DFT results

Crystal  Space group  Case  Functional  Remark  Result
anti-K2NiF4-type Ca4OSb2  -  under biaxial strain of +1.6% in the (001) plane, other dimensions fixed  DFT (PBEsol)  -  directional harmonic mean hole mass ⟨1/m_h*⟩⁻¹ 0.298 mₑ; strain energy 4.873 meV/atom; avg. in-plane stress (+ = tension) 1.990 GPa
Ca3VN3  Cmcm  -  WC  -  theoretical E_gap 0.56 eV
GaB5N4P2  Cm  -  rev-vdW-DF2  doubtful  directional harmonic mean hole mass ⟨1/m_h*⟩⁻¹ 0.455 mₑ
Mo3S8W  P-6m2  -  PET-OMat-S (machine-learned potential)  doubtful: it includes the strain energy of another functional's geometry  enthalpy of formation -0.86 eV/atom
Cu7InO4  C2/m  -  SevenNet-l3i5 (machine-learned potential)  doubtful: it relaxed to a cell whose proportions differ from the given one's by over 8%  cell volume per atom 13.7 Å3/atom
In2SSe  P63mc  P = 4 GPa  PBEsol+D3  -  cell volume per atom 24.8 Å3/atom
La2ZrN2S2  P-6m2  -  DFT (PBE)  -  directional harmonic mean hole mass ⟨1/m_h*⟩⁻¹ 0.268 mₑ
InN2Y  R-3m  -  PET-OMat-S (machine-learned potential)  -  enthalpy of formation -0.78 eV/atom
Ba2O6SnTi  P4/mmm  -  DFT (PBEsol)  -  energy difference ΔE with respect to the Pmm2 ordered configuration -1.150 meV/atom
Al2As2BaSr  Pm  -  MACE-MPA-0 (machine-learned potential)  -  lowest zone-center optical phonon frequency (negative if imaginary) 66.14 cm^-1
BrNi2P  P-4m2  -  PET-OMat-S (machine-learned potential)  -  enthalpy of formation -0.11 eV/atom
TiZn  Pm-3m  P = 9 GPa  DFT (PBEsol)  -  cell volume per atom 14.0 Å3/atom